According to DFT (r2SCAN), Bi13O20 (I23, No. 197) (remark: the magnetic order is undecided) has a max. atomic moment of 0.19 Bohr magnetons, a μ_0M_s of 0.02 T and an energy of the lowest non-ferromagnetic order relative to the ferromagnetic state of 0.0 meV per magnetic atom.